Simulation summary

surface-hydroxylated (0001) α-Al2O3 (areal density of bridging OH = 15.3 nm⁻²), surface O atom (bonded to 2 Al, and to Sb of the adsorbate; accepting an H bond from O; 0.1 Å above the adsorbate-free surface's top heavy atom) beside the adsorbed product of the step O-H* + Sb(NMe2)3 → O-Sb(NMe2)2* + HNMe2, surface coverage 0.73 nm⁻² by r2SCAN+rVV10 (remark: the product may have lower forms) => O-Al bond length (min) 1.83 Å, distance from O to its farthest bonded Al neighbor 1.96 Å, oxygen–antimony bond distance to the adsorbate 1.95 Å, d(H···A) of the H-bond accepted from O 2.19 Å